PBE0-D3(BJ) predicts that gaseous CuCp(NH3) has a dipole moment μ of 6.33 D, an ε_HOMO of -5.00 eV, a calculated HOMO–LUMO gap of 4.02 eV, a zero-point energy (ZPE) of 317.7 kJ mol⁻¹, a standard molar entropy S°_m(298 K) of 395 J/(mol K) and a harmonic IR peak position of the most intense band of 775 1/cm.

ωB97M-V//ωB97X-D3(BJ) predicts that the gas-phase dissociative ionization e⁻ + HfCl(OEt) → HfCl + OEt⁺ (rearranged) + 2 e⁻ (remark: not checked against measurements; the spin-orbit correction may lower a closed shell slightly too much) has a thermodynamic threshold energy at 0 K of 11.59 eV.

LAK on r2SCAN geometries predicts that In-substituted Si3Ge (P-4m2, 2.08% of Si atoms replaced, dopant density 7.5×10²⁰ cm⁻³) (ordered alloy, periodic array of neutral dopants, site beside 2 Si and 2 Ge, at the undoped r2SCAN lattice, site symmetry mm2, no spin-orbit coupling) (remark: not checked against measurements; another form is close in energy, and other methods may prefer it) has a valence-band shift ΔEv relative to the undoped crystal, aligned at the host cores of 0.174 eV, a Bloch character retained by the valence band edge of 88 %, a proportion of the VBM wavefunction residing on In of 6.1 %, an EC(doped) − EC(undoped) with the host cores aligned of 0.042 eV, a CBM spectral weight of 96 % and an In character at the bottom of the conduction band of 1.1 %.

RPBE//r2SCAN+rVV10 gives the reaction Ni(NMe3)2* + 2 Cl* → Ni vacancy + NiCl2(NMe3)2(g) at a top Ni atom (originally bonded to 5 Cl) on NiCl2(10-14) (1.44 nm² cell) (remark: not checked against measurements) a desorption energy of the etching product of -0.72 eV.

HISS + transition-state theory with a kT/h prefactor gives germanium dangling bond with two Ge neighbors and one O neighbor, near the interface between Ge(001) and Al2O3 (0.3 Å into the Ge from interface 2, the lower (001) face of Ge against Al2O3, total charge +1, reaction: Ge-H → bare Ge + H in a nearby bond) (remark: one path at one site in one model; a route with other bond changes is lower; a carrier stays in the bands, so the reacting atoms have another charge; not checked against measurements) a log10(kf/s⁻¹) with zero-point energy correction at 125 °C of -13.7, a log10(kf/s⁻¹) with zero-point energy correction at 400 °C of -2.6, a base-10 logarithm of the reverse rate constant (s⁻¹) including zero-point energy at 125 °C of 7.9 and a base-10 logarithm of the reverse rate constant (s⁻¹) including zero-point energy at 400 °C of 10.2.

r2SCAN+rVV10//rev-vdW-DF2 predicts that WO2 adsorbed on the W(110) surface (remark: the same calculation in rev-vdW-DF2 missed its lab check on binding energies) has a Gibbs adsorption energy within the harmonic approximation at 200 °C and 10 Pa of -5.51 eV, a Gibbs adsorption energy within the harmonic approximation at 300 °C and 10 Pa of -5.22 eV and a Gibbs adsorption energy within the harmonic approximation at 400 °C and 10 Pa of -4.94 eV.

harmonic transition-state theory on rev-vdW-DF2 gives the reaction cyclo[CH2CH2CH2CH2CH]* → cyclo[CH2CH2CH2CHCH]* + H* on Si-terminated hexagonal MoSi2(10-11) (remark: this method missed its lab check on barriers) a 200 °C forward rate constant, log10(k/s⁻¹) of -0.1, a 300 °C forward rate constant, log10(k/s⁻¹) of 2.1, a 400 °C forward rate constant, log10(k/s⁻¹) of 3.6 and a log10 of the backward rate constant in site⁻¹ s⁻¹ at 300 °C and unit coverages of -0.2.

transition-state theory with Eckart tunneling on CCSD(T)//ωB97X-D3(BJ) gives the gas-phase oxidative addition RhCp(CO) + H2O → RhHCp(OH)(CO) (remark: the same calculation in ωB97M-V missed its lab check on rates; may be far slower at low pressure; its basis overbinds saddles with such heavy atoms, so the barrier is probably too low) a base-10 logarithm of the limiting high-pressure rate constant k∞ in cm³ molecule⁻¹ s⁻¹ at 100 °C of -15.1, a base-10 logarithm of the limiting high-pressure rate constant k∞ in cm³ molecule⁻¹ s⁻¹ at 200 °C of -14.9, a base-10 logarithm of the limiting high-pressure rate constant k∞ in cm³ molecule⁻¹ s⁻¹ at 300 °C of -14.7 and a base-10 logarithm of the limiting high-pressure rate constant k∞ in cm³ molecule⁻¹ s⁻¹ at 400 °C of -14.5.